DFT results

MS2 predicts that B3P2As (P3m1) (remark: doubtful: it includes the strain energy of another functional's geometry) has a formation energy of -0.38 eV per atom.
GGA-PBE gives hcp elemental magnesium (under 2 GPa) (remark: without LO-TO splitting) a highest zone-center phonon of 280 cm⁻¹. In the lab, Mg (hcp, P63/mmc) at ambient pressure shows a highest zone-centre phonon of 7.23 THz, or 241 cm⁻¹ (290 K, Γ3+ mode, from force-constant fit to measured phonon data).
MACE-MPA-0 (machine-learned potential) predicts that Pt3Zn3AlPb (Amm2) (remark: doubtful: it relaxed to a cell whose proportions differ from the given one's by over 8%) has a volume of 16.6 Å³ per atom.
PBE+U predicts that KLiMn3O6 (C2) has a hole mass (harmonic mean over directions) of 2.500 m_e and a largest spin moment on one atom of 3.796 μB.